Simulation summary

| Crystal | Symmetry | System | Theory | Result |
|---|---|---|---|---|
| SrPdSb | P-6m2, hexagonal | uniaxial strain ε = +3% along [1-100] | DFT-HSE06 | computed band gap 0.00 eV |
| Ti5C2N3 | P-6m2, hexagonal | - | optB86b-vdW | mean density of states in a window of roughly ±0.2 eV centred on EF 0.848 states/eV per atom |